Simulation summary

1. AgSn2 [I4/mcm, No. 140]: DFT (LDA) enthalpy of formation -0.03 eV/atom
2. Ba5Nb4O15 [P-3m1]: DFT-PBEsol wavenumber of the lowest-lying optical phonon at the Brillouin zone centre (negative if imaginary) 65.39 1/cm
3. Ca3Ni2O5 [Immm, No. 71]: DFT-r2SCAN wavenumber of the lowest-lying optical phonon at the Brillouin zone centre (negative if imaginary) -64.22 1/cm
4. AlBN2 [P-4m2, No. 115], pressurized to 6 GPa: DFT-r2SCAN volume strain ε_V -2.052 %
5. Sc2HfIr2 [P-3m1, No. 164]: DFT-HSE06 (remark: without LO-TO splitting) highest Γ-point phonon frequency 263 1/cm
6. Au2ZnSiS2Te2 [C2, No. 5]: DFT-HSE06 enthalpy of formation -0.31 eV/atom
7. ordered Sc2Al0.5Ga0.5N [P-6m2, No. 187]: PET-OMat-S (machine-learned potential) wavenumber of the lowest-lying optical phonon at the Brillouin zone centre (negative if imaginary) 77.30 1/cm
8. In2Ga4Sb5P [Cm, No. 8]: DFT-PBEsol enthalpy of formation -0.10 eV/atom
9. MgCN2 [R-3m, No. 166], [0001] axis strained uniaxially by +0.5%: DFT-HSE06 calculated E_gap 5.08 eV
10. AcAg2BS4 [I222, No. 23]: DFT-r2SCAN enthalpy of formation -1.04 eV/atom
11. Zn3Al2S5Se [R3, No. 146], -1% equibiaxial strain in (0001): EV93 average high-frequency dielectric constant 5.053, mean long-wavelength refractive index 2.248, birefringence (n_e − n_o) 0.025
12. YHOSe [P2_1/m, No. 11], -3% equibiaxial strain in (001): DFT-HSE06 wavenumber of the lowest-lying optical phonon at the Brillouin zone centre (negative if imaginary) 93.00 1/cm
13. Sb2Ge2O7 [C2/m, No. 12], pressurized to 12 GPa: DFT-HSE06 calculated smallest direct gap 2.614 eV
14. VCr3B2 [Fmm2, No. 42], [001] axis strained uniaxially by +0.8%: DFT (LDA) atomic volume 9.2 Å³ per atom
15. BaAu3Ga2 [P6/mmm]: AM05 density of states within about 0.2 eV of the Fermi energy 0.492 states/eV per atom
16. MgZn5S4Se2 [P3m1]: r²SCAN+rVV10 calculated E_gap 2.15 eV
17. Na3Ba2CaP2As [Amm2, No. 38]: DFT-r2SCAN electron band mass 0.43 m₀
18. ordered Sr0.5Ca2.5Ga2As4 [C2, No. 5]: r²SCAN+D3(BJ) atomic volume 24.3 Å³ per atom
19. W5MoSi2 [P-4m2]: PET-MAD-S 1.6 (machine-learned potential) atomic volume 14.8 Å³ per atom
20. Rb2TiCl2I4 [C2/m]: DFT-PBEsol (remark: doubtful) electron band mass 1.45 m₀
21. PdAgZn [I4mm, No. 107]: PET-OMAD-S (machine-learned potential) wavenumber of the lowest-lying optical phonon at the Brillouin zone centre (negative if imaginary) 122.3 1/cm
22. ZnTiN2 [I-42d], +3% biaxial strain in the (001) plane: DFT-r2SCAN atomic volume 12.2 Å³ per atom
23. LiAlI4 [I-4, No. 82]: vdW-DF-cx calculated E_gap 3.37 eV
24. NbTi2Mo5 [I4/mmm, No. 139]: r²SCAN+SOC density of states within about 0.2 eV of the Fermi energy 1.045 states/eV per atom